Computed values

With DFT (PBEsol), we obtain for the band of the rock of NH2 bonded to Si (the 3rd highest in wavenumber of 3 such; one mode per cell) at the reacting site after the step N-HfCl(NH2)2* + NH3 → N-Hf(NH2)3* + HCl (earlier: HfCl4 binds at N-H and loses Cl as HCl, then NH3 replaces the grafted group's Cl with NH2, releasing HCl (twice)) on NH$_2$/NH-terminated β-Si$_3$N$_4$(0001) (6.0 NH$_2$ nm⁻², 6.0 NH nm⁻²) (in-plane cell area of 1.5 nm²) (remark: such values missed their lab check in r2SCAN+rVV10; the product may have lower forms; less sure, as it couples to atoms that were held) a harmonic wavenumber of 854 cm-1.
Calculations on the band of the bend of CH bonded to two C (mixed with the skeletal bend at C bonded to two C and Si; the 8th highest in wavenumber of 9 such; one mode per cell) at the reacting site after the step O-H* + SiPh(OMe)3 → O-SiPh(OMe)2* + MeOH on surface-hydroxylated α-Al$_2$O$_3$(0001) with bridge-bonded OH at an areal density of 15.3 nm⁻² (in-plane cell area of 1.4 nm²) with r2SCAN+rVV10 (remark: the product may have lower forms) yield a share of the named motion in the band of 40 %.
Calculations on an O vacancy with added F near the interface of amorphous Al2O3 on amorphous SiO2 (1.7 Å into the amorphous SiO2 from interface 1) with hybrid DFT (HSE06) (remark: one site in one model; one charge is only metastable; this method missed its lab check) yield a transition level above valence band of amorphous Al2O3 (+1/0) of 5.97 eV.
Calculations on the aqueous cleavage of the Si-Si bond of SiHF-Si on an edge of a ten-atom cage cut from silicon and capped with H, as on a (100) face (a cluster model of silicon) by HF2⁻ with NH4⁺ (3 further explicit waters, etchant at 1 mol/L, its parts already together, associative path) with ωB97M-V/SMD//B3LYP-D4 (remark: this method missed its lab check; no saddle was found, so a constrained structure stands in for it) yield a Gibbs energy of the second transition state relative to the separated reactants (Si-Si breaks, 25 °C) of 55.4 kJ/mol.
Calculations on Ir impurity in RuSi in Pm$\bar{3}$m, No. 221 (chemical-potential range limited by precipitation of the pure elements or by vacancies forming spontaneously, without other compounds as competing phases) with PBEsol on r2SCAN geometries (remark: not checked against measurements) yield an equilibrium activation energy of diffusion as an interstitial, from its most stable site (Ru-rich) of 8.24 eV and an equilibrium activation energy of diffusion as an interstitial, from its most stable site (Si-rich) of 9.16 eV.
Calculations on the reaction Si-C + HBr → Si-Br + H-C of one molecule with one Si-C bond in hybrid organosilica glass (SiCOH) with CH$_2$ substituted for one in four bridging oxygens (simulation cell Si$_{32}$C$_{16}$O$_{48}$H$_{32}$) (product state for one representative 1.85 Å Si–C bond, attacked Si initially coordinated by 2 O and 2 C, leaving C by 2 H and 2 Si at 110°, 110° and 111° to that bond) with r2SCAN+rVV10 (remark: the glass is a bond-switching model) yield a distance from the attacked Si to the leaving C of 3.68 Å, a distance from the attacked Si to the molecule's Br of 2.22 Å, a distance from the molecule's Br to the transferred H of 2.54 Å and a distance from the leaving C to the transferred H of 1.08 Å.
With DLPNO-CCSD(T)/CBS//B3LYP-D4 plus ωB97M-V/SMD solvation with no outer waters and a literature proton hydration energy, we obtain for the deprotonation of [Au(CH$_2$N$_5$)(H$_2$O)] to [Au(CH$_2$N$_5$)(OH)]⁻ and H⁺ in aqueous solution (ligand, in any protonation state: 5-aminotetrazolate) (remark: the same calculation in ωB97M-V/SMD missed its lab check; the method's mean absolute error on like measurements is 4.4 log units) a pKa at 25 °C of 5.0.
With HSE06 on r2SCAN geometries, we obtain for an O atom (neighbours Ga at 1.85 Å (which has 4 O), Ga at 1.87 Å (3 O), Zn at 1.93 Å (4 O); 2.94 Å from the defect) at an O vacancy holding one H (charge -1; as H on metal; the missing O was bonded to 3 Ga; nearest metals Ga at 1.7 Å, Ga at 1.8 Å, Ga at 2.2 Å, Zn at 2.9 Å and Ga at 3.1 Å) in amorphous GaZnO_x (Ga/Zn = 2/1) (remark: such values missed their lab check; a learned potential made the glass; metals trap two of the electrons) a quadrupole coupling C_Q of ¹⁷O of 5.05 MHz and a field-gradient asymmetry η of 0.47.
Calculations on In at the Σ7 (321)[-111] symmetric tilt grain boundary in bcc Mo (substituting for Mo 2.0 Å from the boundary plane, one solute atom per 0.93 nm²) with DFT (r2SCAN) (remark: this method missed its lab check) yield a segregation energy from a substitutional site in bulk Mo (negative if bound) of -0.29 eV.
With r2SCAN+rVV10, we obtain for a free-standing (110) slab of tetragonal (P42/nmc) HfO$_2$ with 8 cation layers (planes indexed in a 3.6 Å × 3.6 Å × 5.2 Å cell, no surface passivation, after in-plane cell relaxation, using pre-relaxation areas) (remark: this method missed its lab check) a change from the bulk in the spacing between cation layers 7 and 8 (counted from the face with the higher vacuum level) of 4.5 %.
Calculations on an Au substitutional complexed with a Ga substitutional in diamond cubic Si (charge -1, spin 1/2, about Cs symmetry, nucleus: Si with 3 Si at 2.34 to 2.37 Å and 1 Ga at 2.39 Å, 4.49 Å from the atom with the most spin, mean of 2 alike) with hybrid DFT (HSE06) (remark: the isotropic part lacks core polarization) yield an isotropic ²⁹Si hyperfine coupling a of -12.3 MHz and an axial ²⁹Si hyperfine coupling b (A∥ = a + 2b) of -2.78 MHz.
With RPBE ΔSCF on r2SCAN+rVV10 geometries, we obtain for a C atom (bonded to 3 C and As) of intact adsorbed AsH2(tBu) on clean Cu(111) (adsorbed at a surface density of 1.14 × 10¹⁴ per cm²) (remark: its lab check passed, but had no case like this; the hole is probably overscreened in this small cell) a core-level C 1s binding energy (from the Fermi level, calibrated to one measured line) of 285.13 eV.
With r2SCAN+rVV10//rev-vdW-DF2, we obtain for Ni(C$_2$H$_4$)Cl on Al-terminated NiAl(100) (remark: the same calculation in rev-vdW-DF2 missed its lab check) a formation energy (against Ni(s), CH4(g), HCl(g) and H2(g)) of -1.38 eV.
Calculations on a Ca substitutional on La complexed with a N substitutional on O in rhombohedral LaAlO$_3$ in R$\bar{3}$c, No. 167 (lowest-energy configuration for each charge state) with hybrid DFT (HSE06) (remark: rough, as the host's stress is far from linear; it may have changed its form; not checked against measurements) yield a change in formation energy at +1% strain under uniaxial stress along [100] in the most favourable orientation (charge +2, Fermi level at the valence band top) of -41 meV.
Calculations on thermal ALD of ZrSi2 on Si-terminated ZrSi2(021) (axes c < a < b) from ZrCpCl3, then SiCl4, then H2 (doses: 10 Pa for 2 s then 100 Pa for 10 s then 100 Pa for 10 s, with 5 s purges) with a mean-field microkinetic model on r2SCAN+rVV10//rev-vdW-DF2 (worse than guessing on published processes) (remark: this model missed its lab check; the model has no sink for the precursor's carbon, so any that stays limits growth; some by-products' volatility is assumed; no growth of ZrSi2, with solid SiC favoured; that may be false, as this functional puts deposition too far uphill; not yet steady) yield a net Si growth per cycle (400 °C) of 0.010 atoms/nm² and a net Zr growth per cycle (400 °C) of 0.015 atoms/nm².
With ωB97M-V/C-PCM//B3LYP-D4, we obtain for the breaking of the P–O linkage by the HF$_2$⁻ ion in water for phosphosilicate glass modeled as the PO(OH)$_2$-OPO(OH)$_2$ cluster (microsolvated by 3 extra waters, 1 mol/L etchant, associative route) (remark: this method missed its lab check; the change with temperature is unreliable) a log10 of the Eyring rate per bond in s⁻¹ (80 °C, 1 mol/L of etchant) of -0.4.